First-principles data

In<sub>3</sub>GaAs<sub>3</sub>Sb [Pm], +0.75% uniaxial deformation along [001] by r²SCAN => lattice parameter a 7.500 Å, lattice parameter b 4.305 Å, length of lattice vector c 7.571 Å, calculated density 5.491 g/cm3, average nearest-neighbor distance 2.590 Å, shortest Sb–X distance (X in the first shell) 2.649 Å
CaCdCu<sub>4</sub>O<sub>6</sub> [Pmm2] by r²SCAN => lattice parameter a 4.039 Å, lattice parameter b 10.02 Å, length of lattice vector c 3.554 Å, calculated density 5.806 g/cm3, longest Cu–neighbour distance in the first coordination sphere 2.023 Å